Calculated properties

- orthorhombic perovskite lanthanum chromite: HSE06 calculated band gap 4.41 eV; vs experimental value: band gap 3.21 eV (powder)
- hexachloroethane in R-3: HSE06 calculated band gap 6.11 eV